When N_O near the SiO₂/GaN polar-face interfaces (1.2 Å into the amorphous SiO2 from interface 2, the N face, (000-1), of GaN against SiO2, at a site bonded to 2 Si) is calculated with DFT-HSE06 (remark: one site in one model; a metastable level; includes a wider rearrangement of the stack; not converged with the cell's size; this method missed its lab check), the (+1/0) charge transition level above the VBM of GaN is 2.66 eV, the (+1/0) charge transition level below the CBM of GaN is 0.55 eV, the thermodynamic charge-state transition energy (+1/0) measured from the valence band top of amorphous SiO₂ is 3.71 eV and the trap depth below the conduction band of amorphous SiO₂, +1/0 transition is 3.76 eV.